Computed values

r²SCAN gives a neutral vacant Zn site in chalcopyrite-type ZnGeP2 (Zn-rich) an E_f of 3.19 eV. r²SCAN+rVV10 predicts that rhombohedral BiSb3Te6 (space group R-3m) has an area-normalized exfoliation energy of 20.0 meV/Å^2, a monolayer ionization potential of 5.227 eV, an areal magnetization of an isolated monolayer of 0 μB per nm², a calculated difference between the minimum direct gap and the fundamental band gap of the freestanding monolayer of 0.06 eV and a calculated band gap increase from bulk to freestanding monolayer of 0.61 eV. r²SCAN with the RPA's correction predicts that a neutral Cd vacancy in chalcopyrite CdSnP2 (space group I-42d) has a Cd vacancy formation energy with RPA correction of 3.15 eV. HSE06 predicts that CdSO4 (space group Cmcm) has a calculated band gap of 4.99 eV. HSE06 gives cubic Rb2AgBiF6 (space group Fm-3m) a calculated band gap of 4.03 eV. G₀W₀@r²SCAN predicts that tetragonal Ba3In2O5Cl2 (space group I4/mmm) (atoms: as cut, against: CdTe) has a calculated Eg^QP (G₀W₀) of 3.51 eV. r²SCAN+rVV10 gives monoclinic Sc5HfN5 (space group C2/m) an elongation of the Wulff polyhedron of 1.03, a flatness of the Wulff construction of 1.03, a percentage of total facet area from the dominant form in the equilibrium morphology of 34 %, a weighted surface energy of the Wulff shape of 1.665 J m⁻², an energy of formation for a particle 5 nanometres in size of -1.851 eV per atom and an equilibrium morphology sphericity of 0.81. r²SCAN predicts that Sr2CuInO3S (space group P4/nmm) has a total magnetic moment per atom of 0.00 μ_B/atom. r²SCAN predicts that hexagonal Ba3Al5 (space group P63/mmc) has a density of 3.77 g/cm3, an energy above the convex hull of competing phases of 6 meV/atom, an energy of cohesion of 3.30 eV per atom and a DOS at the Fermi level of 0.40 per eV per atom. r²SCAN+rVV10 predicts that orthorhombic Sc4O4Se3 (space group Amm2) has an atomic volume of 15.1 Å³ per atom. r²SCAN gives α-Ge a formation energy of 0.00 eV per atom. r²SCAN predicts that the (01-12) face of hexagonal elpasolite Cs2NaAlF6 has an E_surf of 0.31 J m⁻². r²SCAN predicts that a native N interstitial in monoclinic Ti8ON3 (space group C2/m) has an interstitial nitrogen binding energy of 3.61 eV, a volume change on inserting one N atom of 1.3 Å3 and a change in total cell magnetisation on addition of one nitrogen atom of 0.00 Bohr magnetons. HSE06 predicts that monoclinic Sc2GeO5 (space group C2/c) has a calculated band gap of 5.87 eV. HSE06 predicts that T2-MgAl2C2 has a smallest HSE06 direct gap between the first and second conduction bands near the band edge (up to 5 eV) of 2.05 eV. HSE06 predicts that monoclinic Gd3SbO3 (space group C2/m) has a calculated smallest direct gap of 1.21 eV.